Computed values

## reaction SiH3Cl* → SiH2Cl* + H* on Si-terminated MnP-type RhSi(011) (axes b < a < c) precovered with 4.4 PF3 per nm², cell cross-section 1.58 nm^2
r2SCAN+rVV10//rev-vdW-DF2 results
remark: the same calculation in rev-vdW-DF2 missed its lab check on clean surfaces' barriers; any barrier to entering the layer is left out; the top lies below the separated reactants or products
energy of the activated complex relative to the reactant in the gas phase: -0.37 eV

## interstitial N at the Σ5 (310)[001] symmetric tilt grain boundary in L12 Al3Sc, one solute atom per 1.06 nm²
r2SCAN meta-GGA results
remark: not checked against measurements
change in ideal work of separation per segregant atom, Rice-Wang thermodynamic model, segregant at its most favourable site on either fracture surface (negative if embrittling): -0.17 eV
work of separation with solute minus that without, per area (solute at the most stable site of either fracture surface): -0.03 J m-2

## Pt (space group Fm3̄m, no. 225), substitutional Hf (Pt site) at the 1/2⟨110⟩ dislocation of 60° character, Burgers vector b = 1/2⟨110⟩, ξ = ⟨110⟩, glide on (111), linear defect density of 1 per 8.3 Å
DFT (PBEsol) results
remark: the same calculation in r2SCAN missed its lab check in other metals
defect–dislocation interaction energy, with attraction counted as positive: 0.24 eV

## C-type Sc₂O₃, Mg–vacancy complex (Mg_Sc–V_O), ground-state structure at each charge state q
HSE06 hybrid DFT results
remark: not checked against measurements
algebraically smallest eigenvalue of P_ij, the elastic dipole tensor, in the +1 charge state with E_F at the valence-band edge (positive if the crystal expands): -2.6 eV
second-largest principal value of the elastic dipole tensor P_ij at q = +1 with the Fermi level at the valence band edge (positive sign for expansion): -0.1 eV
most positive principal value of the elastic dipole tensor for charge state +1, Fermi level pinned at the VBM (positive for an expansive defect): 2.1 eV

## reaction Ir(hfac)(CO)2(g) + CH3OH(g) + 7/2 O2(g) → Ir(s) + 3 CF2O(g) + 3 CO2(g) + 2 CO(g) + 3/2 H2(g) + H2O(g), hfac: hexafluoroacetylacetonate
ωB97M-V with measured sublimation enthalpies results
remark: this method missed its lab check
reaction enthalpy at 298 K: -14.03 eV

## gallium nitride (GaN), In–Mn complex (In_Ga–Mn_Ga), charge +1, spin 3/2, about C1 symmetry, nucleus: Mn with 4 N at 1.86 to 1.93 Å, part of the defect and with the most spin
HSE06 hybrid DFT results
remark: transition-metal guests' couplings missed their lab check; the orbital term is left out, and may be large
⁵⁵Mn Fermi contact parameter: -84.0 MHz
⁵⁵Mn anisotropic hyperfine coupling b (A∥ = a + 2b): -23.4 MHz

## hydroxylated α-cristobalite SiO₂(101) with 4.9 single silanols per nm², reaction O-Mn(EtCp)* + H2S → O-Mn(SH)* + EtCpH (co-reactant's ligand exchange; following O-H* + Mn(EtCp)2 → O-Mn(EtCp)* + EtCpH; the grafted Mn is bonded to one O and one OH of the surface), periodic surface cell, 1.63 nm²
r2SCAN+rVV10 results
ΔE_ZPE of the intrinsic activation barrier (adsorbed state → TS): -0.09 eV
ΔZPE of the transition state relative to the separated reactants: -0.03 eV
zero-point correction to E_ads before reaction: 0.06 eV
change in zero-point energy from the separated reactants to the separated products: 0.10 eV

## a-In–Ga–Zn–O with cation ratio In:Ga:Zn = 2:1:3, Zn atom (bonded to 4 O; 3.87 Å from the defect) at an O vacancy (charge 0; the missing O was bonded to 1 In, 1 Ga and 2 Zn; nearest metals Zn at 1.6 Å, Zn at 1.6 Å, In at 2.0 Å, Ga at 2.3 Å and Zn at 3.3 Å)
r2SCAN meta-GGA results
remark: such values missed their lab check; a learned potential made the glass
⁶⁷Zn NQCC (C_Q): -28.8 MHz
asymmetry η_Q of the quadrupole coupling tensor: 0.56

## C (space group Fd-3m), B on C's site next to interstitial H, net spin 1 μB at charge -1 and 0 μB at charge -2
HSE06 hybrid DFT results
remark: the pair isn't bound at some charges; such values missed their lab check
spectral width of the emission at T = 0 K (h⁺ capture, initial q = -2): 0.29 eV

## surface reaction Rh(CH₂CHCH₂)(CO)₂(ads) → Rh(CH₂CHCH₂)(CO)(ads) + CO(ads) on NH-covered Rh(211) (7.5 NH per nm²), cell cross-section 1.07 nm^2
harmonic transition-state theory on r2SCAN+rVV10//rev-vdW-DF2 results
remark: the same calculation in rev-vdW-DF2 missed its lab check on clean surfaces' barriers; the layer rearranges into a higher form than its reference, and a lower one may exist; an earlier saddle may be higher; the slab's lower magnetic state isn't used; may be too fast, as any rise to the separated fragments isn't counted
decadic logarithm of the forward rate coefficient in s⁻¹ at 200 °C: 12.2
decadic logarithm of the forward rate coefficient in s⁻¹ at 300 °C: 12.3
decadic logarithm of the forward rate coefficient in s⁻¹ at 400 °C: 12.3
common logarithm of the reaction probability per surface collision from the gas phase at 300 °C, layer blocking not included: 0.0

## α-Al₂O₃, Ge–Mg complex (Ge_Al–Mg_Al), charge +1, spin 1/2, about C1 symmetry, nucleus: Ge with 6 O at 1.86 to 1.95 Å, part of the defect, 4.0 Å from the atom with the most spin
r2SCAN on HSE06 geometries results
remark: HSE06, which gave the structure, may spread the hole too far
e²qQ/h of ⁷³Ge: -5.31 MHz
net spin within the atom's Voronoi cell: 0.000 electrons

## 4H-SiC, Os at the Si position (Os_Si), 4H polytype, charge +2, spin 1, on the quasi-cubic site of Si, about C3v symmetry, nucleus: C with 1 Os at 1.94 Å and 3 Si at 1.94 Å, 1.94 Å from the atom with the most spin
PBEsol on HSE06 geometries results
isotropic ¹³C hyperfine coupling constant: -6.28 MHz
axial component b of the carbon-13 hyperfine tensor (A∥ = a + 2b): -2.20 MHz
net spin within the atom's Voronoi cell: 0.106 electrons